Calculated properties

Formula	Space group	System	Functional	Result
Sc2AgZn	#51	biaxially strained by +1.5% in the (001) plane	optB88-vdW	electronic DOS in a window of about ±0.2 eV centered on the Fermi energy 0.925 states/eV per atom
Mo2CoGe	#216	-	DFT (r2SCAN)	net spin moment 0.28 Bohr magnetons per atom